Relaxed structures from a DFT study of the reaction Cl* + H* → HCl(g) (recombinative desorption) at the two atoms of one dimer (Ga-Cl and P-H) on otherwise clean GaP(001)-2×4 with mixed dimers

They can include metastable forms, forms that only their symmetry keeps from distorting, and reference structures, such as a clean host or a free molecule. Many lattices were held, and may come from another functional. Learned potentials proposed many of the starting structures, and made any amorphous part.

A slab (1 Cl, 50 Ga, 25 H and 50 P atoms), relaxed in r2SCAN+rVV10 with the first 56 atoms held:
126
Lattice="15.3776 0 0 0 15.3776 0 0 0 25" pbc="T T F"
H 0.835 0 6
H 3.01 0 6
H 6.854 0 6
H 8.524 0 6
H 10.698 0 6
H 14.543 0 6
H 3.01 3.844 6
H 4.679 3.844 6
H 6.854 3.844 6
H 10.698 3.844 6
H 12.368 3.844 6
H 14.543 3.844 6
H 0.835 7.689 6
H 3.01 7.689 6
H 6.854 7.689 6
H 8.524 7.689 6
H 10.698 7.689 6
H 14.543 7.689 6
H 3.01 11.533 6
H 4.679 11.533 6
H 6.854 11.533 6
H 10.698 11.533 6
H 12.368 11.533 6
H 14.543 11.533 6
P 1.922 0 6.929
P 5.767 0 6.929
P 9.611 0 6.929
P 13.455 0 6.929
P 1.922 3.844 6.929
P 5.767 3.844 6.929
P 9.611 3.844 6.929
P 13.455 3.844 6.929
P 1.922 7.689 6.929
P 5.767 7.689 6.929
P 9.611 7.689 6.929
P 13.455 7.689 6.929
P 1.922 11.533 6.929
P 5.767 11.533 6.929
P 9.611 11.533 6.929
P 13.455 11.533 6.929
Ga 1.922 1.922 8.288
Ga 5.767 1.922 8.288
Ga 9.611 1.922 8.288
Ga 13.455 1.922 8.288
Ga 1.922 5.767 8.288
Ga 5.767 5.767 8.288
Ga 9.611 5.767 8.288
Ga 13.455 5.767 8.288
Ga 1.922 9.611 8.288
Ga 5.767 9.611 8.288
Ga 9.611 9.611 8.288
Ga 13.455 9.611 8.288
Ga 1.922 13.455 8.288
Ga 5.767 13.455 8.288
Ga 9.611 13.455 8.288
Ga 13.455 13.455 8.288
P 3.849 1.914 9.618
P 11.561 1.911 9.618
P 7.705 1.97 9.625
P 7.705 5.718 9.601
P 3.851 5.773 9.627
P 11.56 5.775 9.627
P 3.85 9.598 9.622
P 11.561 9.595 9.622
P 7.705 9.658 9.626
P 7.705 13.408 9.602
P 3.849 13.468 9.624
P 11.563 13.47 9.624
P 0.021 1.958 9.73
P 0.021 5.738 9.74
P 0.02 9.646 9.729
P 0.021 13.429 9.74
Ga 7.736 7.674 10.888
Ga 7.739 15.365 10.886
Ga 3.907 0.008 10.953
Ga 11.665 0.009 10.957
Ga 3.913 3.835 10.994
Ga 11.532 3.836 10.988
Ga 7.766 3.86 11.026
Ga 3.92 7.688 10.957
Ga 11.645 7.688 10.963
Ga 3.914 11.531 10.979
Ga 7.765 11.549 11.022
Ga 11.529 11.53 10.975
Ga 0.047 0.012 11.123
Ga 0.043 7.7 11.12
Ga 0.081 3.842 11.2
Ga 0.081 11.531 11.188
P 5.847 7.63 12.236
P 9.668 7.63 12.196
P 5.838 15.339 12.226
P 9.684 15.337 12.184
P 5.858 3.883 12.366
P 9.632 3.881 12.401
P 5.853 11.585 12.358
P 9.634 11.582 12.393
P 2.062 0.041 12.509
P 13.396 3.824 12.526
P 2.062 7.691 12.506
P 13.401 11.518 12.523
P 13.46 0.037 12.557
P 2.091 3.827 12.575
P 13.455 7.692 12.556
P 2.084 11.521 12.571
Ga 3.176 5.779 13.447
Ga 12.327 5.767 13.446
Ga 3.119 13.501 13.415
Ga 12.38 13.487 13.416
Ga 3.259 1.911 13.541
Ga 12.246 1.916 13.538
Ga 3.18 9.572 13.483
Ga 12.314 9.585 13.486
Ga 9.565 1.841 13.606
Ga 5.944 1.863 13.61
Ga 9.71 9.537 13.565
Ga 5.782 9.556 13.568
Ga 5.722 5.82 13.831
Ga 9.783 5.837 13.822
Ga 5.626 13.518 13.804
Ga 9.87 13.534 13.796
Ga 7.747 14.491 14.726
P 7.746 8.974 14.861
P 7.756 1.45 15.11
Ga 7.755 6.475 15.169
H 7.761 9.635 16.112
Cl 7.757 6.255 17.351
